Cu2S (Fm-3m): theory against experiment

### Lattice constant a
| source | value | notes |
|---|---|---|
| GGA-PBE | 5.581 Å | calculated |
| GGA-PBEsol | 5.478 Å | calculated |
| experiment | 5.725 Å | high digenite, cubic |
| experiment | 5.629 Å | cubic |

### Debye temperature
| source | value | notes |
|---|---|---|
| PET-OMat-S+D3(BJ) (machine-learned potential) | 287.6 K | calculated |
| GGA-PBEsol | 275.1 K | calculated |
| experiment | 145 K | superionic cubic |

### Density
| source | value | notes |
|---|---|---|
| GGA-PBE | 6.082 g/cm³ | calculated |
| r²SCAN | 6.26 g/cm³ | calculated |
| GGA-PBEsol | 6.432 g/cm³ | calculated |
| r2SCAN+rVV10 | 6.34 g/cm³ | calculated |
| experiment | 5.6 g/cm³ | β, cubic CaF2 type |